Calculations on the initial uptake of trimethylaluminium after the inhibitor acetic acid (100 Pa; a layer with a one-molecule gap in each cell wherever it stays) on bare Cu(111) surface relative to amorphous Al₂O₃ with 7.2 OH nm⁻² (precursor at 10 Pa) with transition-state theory on r²SCAN+rVV10 (no better than guessing on published processes) (remark: this method missed its lab check on sticking probabilities; first steps on ideal surfaces, not a film's selectivity; one patch of a glass that a learned potential made; the limits are for a further step that takes 1 s or no time; the slab has a lower form; this approach missed its lab check on selectivity; uptake on Al2O3 is rough; uptake on Cu(111) is rough) yield a lower limit of log_10[R_uptake(Cu(111))/R_uptake(Al₂O₃)] at 150 °C of -0.2 and an upper estimate of log10 of the uptake rate on Cu(111) relative to Al₂O₃ at 150 °C of 2.2.